Calculated properties

HSE06 hybrid DFT gives a native oxygen interstitial in m-HfO2 (charge +1, spin 1/2, about C1 symmetry) an integrated spin density summed over all Hf sites of -0.03 electrons and an integrated spin density summed over all O sites of 1.03 electrons.